{"formula": "rhombohedral MgCdZnTe3", "sg": "R3m", "xc": "DFT-LDA", "effective mass of electrons [m₀]": 0.10}
{"formula": "cubic ScNbRh4", "sg": "F-43m", "xc": "HSE", "ν (Hill average)": 0.316, "isotropic aggregate VP [km/s]": 6.019, "transverse wave speed cT in a polycrystalline solid [km/s]": 3.121, "Debye temperature from elastic constants [K]": 416.2}
{"formula": "tetragonal ordered MgS0.25Se0.5Te0.25", "sg": "P-4m2", "case": "-1.6% strain applied along the [110] axis", "xc": "GGA-PBEsol", "lowest Γ-point phonon frequency excluding acoustic modes (imaginary reported as negative) [1/cm]": 45.89, "mean electronic dielectric constant ε∞": 4.919, "zero-frequency electronic refractive index (directional average)": 2.218}
{"formula": "tetragonal CsNaCdTe2", "sg": "I-4m2", "xc": "PET-OMat-S (machine-learned potential)", "K0 [GPa]": 15}
{"formula": "orthorhombic SnTe2", "sg": "Fdd2", "xc": "r²SCAN", "density [g cm⁻³]": 4.688, "mean NN distance [Å]": 2.766, "cell parameter a [Å]": 14.36, "unit-cell parameter b [Å]": 27.18, "c-axis lattice parameter [Å]": 8.142, "mean Sn-site bond distance (CN = 4) [Å]": 2.771}
{"formula": "tetragonal CoNiAl4", "sg": "P4/mmm", "xc": "GGA-PBEsol", "atomic volume [A^3/atom]": 14.8}
{"formula": "monoclinic TaW2Mo", "sg": "Pm", "xc": "LDA (VWN)", "calculated E_gap [eV]": 0.00}
{"formula": "orthorhombic AgRhSnS4", "sg": "Imma", "xc": "optB88-vdW", "remark": "doubtful: it includes the strain energy of another functional's geometry", "E_f [eV per atom]": -0.56}